Simulation summary

Within DFT-PBEsol, the band of the rock of CH3 bonded to N (mixed with the antisymmetric deformation of CH3 bonded to N; Si-N stretch of N bonded to two C and Si; the highest in wavenumber of 4 such; one mode per cell) at the reacting site after the step O-H* + SiMe2(NMe2)2 → O-SiMe(NMe2)2* + CH4 on α-cristobalite SiO₂(101) slab bearing 4.9 single silanols (≡Si-OH) per square nanometer of surface (cell area 1.6 nm²) (remark: not checked against measurements; the product may have lower forms) is found to have an IIR per cell (E ⊥ surface) of 3.7 km/mol.

Within rev-vdW-DF2, the band of the bend of OH bonded to Al (one mode per cell) at the reacting site after the step O-AlMe(OiPr)* + H2O → O-Al(OH)(OiPr)* + CH4 (earlier: AlMe2(OiPr) monomer binds at O-H and loses Me as CH4) on OH-terminated amorphous InGaZnO₄ (6.9 OH nm⁻²) (cell area 1.2 nm²) (remark: not checked against measurements; one small patch, and a learned potential made the glass; the product may have lower forms) is found to have an IIR per cell (E ⊥ surface) of 87 km/mol.

Within rev-vdW-DF2, the band of the antisymmetric N-H stretch of NH2 bonded to Hf (2 modes per cell) at the reacting site after the step N-Hf(NH2)(NEtMe)2* + NH3 → N-Hf(NH2)2(NEtMe)* + HNEtMe (earlier: Hf(NEtMe)4 binds at N-H and loses NEtMe as HNEtMe, then NH3 replaces the grafted group's NEtMe with NH2, releasing HNEtMe) on NH₂/NH-terminated β-Si₃N₄(0001) (6.0 NH₂ nm⁻², 6.0 NH nm⁻²) (cell area 1.5 nm²) (remark: not checked against measurements; the product may have lower forms) is found to have an IIR per cell (E ⊥ surface) of 0.8 km/mol.

The band of the antisymmetric Hf-O stretch of O bonded to two Hf (mixed with the antisymmetric Hf-O stretch of OH bonded to two Hf; one mode per cell) at the reacting site after the step O-H* + O-HfCl3* → (O)2HfCl2* + HCl (earlier: HfCl4 binds at O-H and loses Cl as HCl) on OH-terminated amorphous HfO₂ (6.7 OH nm⁻²) (cell area 1.2 nm²) was studied in DFT-PBEsol (remark: not checked against measurements; one small patch, and a learned potential made the glass; the product may have lower forms), where its IIR per cell (E ⊥ surface) equals 51 km/mol.

Within DFT-PBEsol, the band of the bend of CH bonded to two C and Hf (mixed with the C-C stretch of CH bonded to two C and Hf; the 3rd highest in wavenumber of 6 such; one mode per cell) at the reacting site after the step HfCp(NMe2)3 → Hf(C5H5)(NMe2)2* + NMe2* on Si(100)-p(2×2) (clean, buckled dimers) (cell area 1.2 nm²) (remark: not checked against measurements; the product may have lower forms) is found to have an IIR per cell (E ⊥ surface) of 0.1 km/mol.

The band of the antisymmetric Ru-C stretch of CH2 bonded to C and Ru (2 modes per cell) at the reacting site after the step Ru(dmbd)(CO)3 → Ru(dmbd)(CO)2* + CO* (dmbd = 2,3-dimethylbutadiene) on clean Mo(110) (cell area 1.1 nm²) was studied in rev-vdW-DF2 (remark: not checked against measurements; the product may have lower forms), where its IIR per cell (E ⊥ surface) equals 0.5 km/mol.

The band of the bend of OH bonded to two Al (the highest in wavenumber of 3 such; 5 modes per cell) at the reacting site before the step Ru(dmbd)(CO)3 → Ru(dmbd)(CO)2* + CO (dmbd = 2,3-dimethylbutadiene) on hydroxylated α-Al2O3(0001), with 15.3 bridging OH per nm² (1.4 nm² cell) was studied in DFT-PBEsol (remark: not checked against measurements), where its IIR per cell (E ⊥ surface) equals 32 km/mol.

Within rev-vdW-DF2, the band of the skeletal bend at C bonded to O and W (mixed with the skeletal bend at W bonded to four C and four Ru; the lower in wavenumber of 2 such; 2 modes per cell) at the reacting site after the step W(CO)5* → W(CO)4* + CO* (earlier: W(CO)6 dissociates at its bond to CO) on clean Ru(0001) (cell area 1.0 nm²) (remark: not checked against measurements; the product may have lower forms) is found to have an IIR per cell (E ⊥ surface) of 0.0 km/mol.